Simulation summary

Task: estimate the r2SCAN result for a Ca3Ga4O9(1 0 0) slab in Cmm2.
Answer: specific surface energy 1.40 J/m2